DFT results

Crystal, Symmetry, Case, Functional, Result
B2 RhAl, Pm-3m, (210) surface, PBE, workfunction 4.25 eV
TiMoRu2As2, "P2_1/m, no. 11", -, r2SCAN, maximum atomic magnetic moment μ_max 0.56 Bohr magnetons; saturation magnetization 0.06 T; magnitude of the spin polarisation of the Fermi-level density of states 8 %; FM stabilisation energy against the most favourable competing order 8 meV per magnetic atom